DFT results

Si (Fd3̄m), (110)-oriented surface, 19.2 Å thick slab, stepped cleavage, 7.69 × 10.88 Å surface cell, Si atom 0.01 Å below the topmost atom on one of the two surfaces by r²SCAN (remark: the clean faces are a reconstruction, which may need heat to form) → Bader charge 0.15 e, nearest-neighbour Si-Si distance 2.29 Å